crystal, symmetry, case, theory, remark, result
cubic Y2O3, Ia-3, "Ge on Y's site next to Ge on Y's site, in its lowest form at each charge", HSE06, not checked against measurements, "lowest eigenvalue of the elastic dipole tensor in charge state +2, with the Fermi level at the VBM (positive for lattice expansion) -24.0 eV; intermediate principal component of the defect elastic dipole in charge state +2, Fermi energy at the valence-band maximum, positive for a defect that expands the host -19.7 eV; maximum eigenvalue of the elastic dipole tensor P_ij for q = +2 and E_F = E_VBM (positive = expansive) -11.4 eV"
BaF₂, "Fm3̄m, #225", "CaF2-type, under pure shear stress on (001) along [100]", PBEsol, not checked against measurements; in r2SCAN an instability sets in before the peak, γ_eng at τ_peak 38.5 %
amorphous In-Ga oxide (In:Ga = 1:2), -, "O atom (bonded to 2 In and 1 Ga at 1.82 to 2.10 Å), defect-free, quenched sample 8", LAK on r2SCAN geometries, such values missed their lab check; a learned potential made the glass, oxygen-17 quadrupolar coupling C_Q 5.37 MHz
GaN (space group P6_3mc) doped with 6.1×10²⁰ cm⁻³ of Cl replacing 1.39% of the N atoms, -, "periodic neutral impurities, r2SCAN lattice of the undoped host, spin-orbit coupling neglected", LAK on r2SCAN geometries, not checked against measurements, rigid-band Fermi level above the CBM of the pristine host at the same electron density 1.299 eV; density of states at the Fermi energy for a rigid-band model of the pristine host with equal electron density 2e+21 per eV per cm³
amorphous In-Ga-O with In:Ga = 2:1, -, "In atom (bonded to 6 O; 2.71 Å from the defect) at interstitial H (charge -1; as a hydroxyl; nearest metals Ga at 2.4 Å, In at 2.5 Å, In at 2.7 Å, In at 2.7 Å and In at 2.8 Å)", r2SCAN, "such values missed their lab check, which had only other elements; a learned potential made the glass; metals trap two of the electrons, and in HSE06 such forms are almost never as stable as charge +1", ¹¹⁵In NMR quadrupolar coupling parameter C_Q -107 MHz; η_Q 0.63
"CH₃F(ads) on HfSi(210) (Si-term., b < c < a)", -, -, rev-vdW-DF2, this method missed its lab check, "E_ads (negative if bound) -0.61 eV; reaction energy to form it from the gases CH₄, HF and H₂ 0.50 eV"
HfF₄ bulk, C2/c, etch reaction HfF4(s) + N2H4(g) → HfF4(N2H4)(g), RPBE//r2SCAN+rVV10, only r2SCAN+rVV10 has a lab check's verdict, overall reaction energy per removed atom -0.19 eV
H-covered InN(0001), -, "reaction Al(CH3)3(g) + H* → Al(CH3)2* + CH4(g) (exchange with a surface group; the molecule's C atom bonds to the surface group's H atom, and the rest of the molecule stays on the surface) at a surface In atom, H on three top atoms in four, 1.30 nm² cell", HSE06-D3(BJ)//r2SCAN+rVV10, not checked against measurements; a carrier lies partly on the slab's underside, binding energy before reaction (negative if bound) -1.33 eV
Si-Si cleavage reaction between F⁻(aq) and the SiF₃-SiH₂F cluster model of silicon, -, "plus 3 explicit H2O, etchant conc. 1 M, proceeding associatively", ωB97M-V/SMD//B3LYP-D4, this method missed its lab check, "ΔG for forming the first intermediate, an adduct, from the separate reactants at 25 °C -38.9 kJ/mol; free energy of the second transition state (formation of the Si–O bond) relative to the isolated reactants at 25 °C -26.5 kJ/mol; second-intermediate free energy referenced to the free reactants (adduct, 25 °C) -30.5 kJ/mol; G(Int3) − G(separated reactants) at 25 °C (Int3: bond cleaved, new group on the centre) 10.9 kJ/mol; ΔG(isolated reactants → TS4 with 2 H transfers) at 25 °C 20.8 kJ/mol; free energy of the product complex with respect to the isolated reactants at 25 °C -158.6 kJ/mol"
zinc-blende GaAs, F-43m, "interstitial Pt, charge +1, spin 1/2, about C1 symmetry, nucleus: Pt with 3 As at 2.36 to 2.62 Å and 3 Ga at 2.43 to 2.73 Å, part of the defect, 2.36 Å from the atom with the most spin", DD-PBE0 on HSE06 geometries, "transition-metal guests' couplings missed their lab check; much of the isotropic part may be the PAW potential's error; the orbital term is left out, and may be large", ¹⁹⁵Pt isotropic hyperfine constant -357 MHz
MgO, -, "Mg-site Ga (GaMg), charge 0, spin 1/2, about Oh symmetry, nucleus: Mg with 6 O at 2.10 Å, 5.95 Å from the atom with the most spin, mean of 12 alike", DD-PBE0 on HSE06 geometries, this charge is never the stable one, ²⁵Mg NQCC -0.16 MHz; spin density integrated over the atom's Voronoi cell 0.001 electrons
transition state of the gas-phase addition W((CH3)3CN)2(N(CH3)2)2 + NH3 → W((CH3)3CNH)((CH3)3CN)(N(CH3)2)2(NH2), -, on the singlet potential energy surface, ωB97X-D3(BJ), -, breaking H–N bond length 1.34 Å; bond order (Mayer) of the H–N bond undergoing cleavage 0.42; bond-forming W···N distance 2.34 Å; Mayer bond order of the incipient W···N bond 0.48; bond-forming H···N distance 1.25 Å; Mayer bond order of the incipient H···N bond 0.47
pristine (010) surface of β-Ga₂O₃, -, "ordered monolayer of the carboxylic acid C9H18O2 (R-COOH → RCOO* + H*, R = octyl, H* on a surface anion)", BEEF-vdW on rev-vdW-DF2 geometries, this kind of calculation missed its lab check, "most favourable monolayer density in terms of energy per molecule (of 1.46, 2.91 and 4.37) 1.46 molecules/nm²"
amorphous In-Zn-O with In:Zn = 1:3, -, "Zn atom (bonded to 4 O; 3.18 Å from the defect) at interstitial H (charge +1; as a hydroxyl; nearest metals Zn at 2.3 Å, In at 2.5 Å, In at 2.5 Å, In at 2.7 Å and In at 2.8 Å)", HSE06 on r2SCAN geometries, such values missed their lab check; a learned potential made the glass, C_Q(⁶⁷Zn) 20.0 MHz
α-cristobalite SiO2(101) with 4.9 single silanols per nm², -, "reaction O-Zr(NMe2)2(OH)* + H2O → O-Zr(NMe2)(OH)2* + HNMe2 (co-reactant's ligand exchange; following O-H* + Zr(NMe2)4 → O-Zr(NMe2)3* + HNMe2 and then O-Zr(NMe2)3* + H2O → O-Zr(NMe2)2(OH)* + HNMe2; the grafted Zr is bonded to one O and one OH of the surface), 1.63 nm² cell", HSE06-D3(BJ)//r2SCAN+rVV10, not checked against measurements, "initial-state adsorption energy ΔE_ads (negative if energetically favourable) -0.70 eV; E(separated products) − E(separated reactants) -0.37 eV; ΔE_rxn (separated reactants → separated products, best site found) -0.65 eV; ΔE (separated reactants → adsorbed products, before desorption) -1.22 eV; energy change on desorption of the product molecule (adsorbed → gas) 0.85 eV"
tetragonal (P42/nmc) ZrO₂ co-doped with 6.25 at.% Ba and 12.5 at.% Nb (cation basis), -, "fully relaxed, single Zr₂₆Nb₄Ba₂O₆₄ SQS", r2SCAN+rVV10, "this method missed its lab check; the tetragonal cell is distorted, and is tetragonal only on average", total energy relative to the ferroelectric orthorhombic phase (Pca21) -2.2 meV per formula unit
bare copper (100) substrate, -, "band of the rock of CH3 bonded to Si (the higher in wavenumber of 2 such; 3 modes per cell) at the reacting site after the step SiMe3(NMe2) → SiMe3* + NMe2*, supercell cross-section 1.0 nm²", rev-vdW-DF2, not checked against measurements; the product may have lower forms, out-of-plane IR intensity per cell 47 km/mol
NiSi₂, "Fm3̄m, #225", Ni-site Li (LiNi), RPBE on r2SCAN geometries, not checked against measurements, solution energy of Li relative to bulk Li and bulk Ni 2.42 eV
"polar o-phase Hf₀.₅Zr₀.₅O₂ (Pca21, No. 29) with Se at an anion-site fraction of 1.56%", -, "zero stress, single Hf₁₆Zr₁₆O₆₃Se SQS, homogeneous polarization switching via the tetragonal phase", LDA, the same calculation in r2SCAN+rVV10 missed its lab check; the tetragonal structure is distorted; real films switch at far lower fields, "intrinsic coercive field for forward switching, from the steepest slope of the energy path 17.7 MV/cm; intrinsic coercive field from the maximum slope of the switching path, backward 16.0 MV/cm"
"Co transport along the coincidence interface of Cu(111) with TaN(0001) of WC type, N-terminated", -, "surface cell ratio 4:3, misorientation 30°, ε1 = -0.6% and ε2 = -0.6% in TaN", r2SCAN, this method missed its lab check; an idealized interface, Co–V pair migration energy along [1̄01] (Cu sites) 0.82 eV; Co–V pair migration energy along [12̄1] (Cu sites) 0.82 eV
InGaZnO₄, "P2/m, #10", "Ga-site Au (AuGa), Ga and Zn ordered in rows, charge -1, spin 1/2, about Cs symmetry, nucleus: O with 1 Au at 2.07 Å and 3 In at 2.17 to 2.21 Å, 2.07 Å from the atom with the most spin", HSE06, -, spin-up minus spin-down p occupation in the atom's PAW sphere 0.061 electrons
SrF₂, "Fm3̄m, #225", "CaF2-type, under pure shear stress on (001) along [100]", r2SCAN, past the first instability in r2SCAN, strain energy at 28% shear strain 130.9 meV/atom; strain energy at 31.5% shear strain 164.7 meV/atom; strain energy at 35% shear strain 201.2 meV/atom; strain energy at 38.5% shear strain 239.4 meV/atom; strain energy at 42% shear strain 277.7 meV/atom; strain energy at 45.5% shear strain 316.1 meV/atom
"P-3m1 hexagonal La₂O₃ (112̄0) film, free-standing, 8 cation layers", -, "top and bottom surfaces each with 2 HF added per 41 Å², Miller indices of the 3.9 × 3.9 × 6.1 Å cell", LDA on r2SCAN+rVV10 geometries, not checked against measurements; sensitive to the arrangement of H, abs(E_vac(top face) − E_vac(bottom face)) 0.01 eV
aqueous PAA/HF oxidation of the edge SiF₂-Si bond on an H-terminated Si10 cage representing Si(100), -, "3 additional explicit water molecules, 1 M preassociated etchant, stepwise oxidation", r2SCAN-D4/SMD//B3LYP-D4, this method missed its lab check, "complexation free energy at 25 °C (reactant complex minus separated reactants) 22.7 kJ/mol; Gibbs free energy of the first transition state (Si-O bond formation and H transfer) relative to the separated reactants at 25 °C 36.1 kJ/mol; free energy of the adduct intermediate relative to the isolated reactants at 25 °C 30.2 kJ/mol; G(TS2) − G(separated reactants) at 25 °C (TS2: Si–O formation, Si–Si and O–O cleavage, 2 H transfers) 21.8 kJ/mol; free energy of the product complex with respect to the isolated reactants at 25 °C -499.2 kJ/mol"